Computed values

Calculations on Ga2Ge4O10(O2) (P-1) with r²SCAN+rVV10 yield a crystal density of 4.34 g/cc, a decomposition energy ΔEd (compound minus competing phases) of 178 meV per atom and a cohesive energy of 4.83 eV per atom.

Calculations on NaMg3Hg2 (Pmma) with r2SCAN yield a crystal density of 6.34 g/cc, a decomposition energy ΔEd (compound minus competing phases) of 14 meV per atom, a cohesive energy of 1.39 eV per atom and a density of states at the Fermi energy of 0.32 per eV per atom.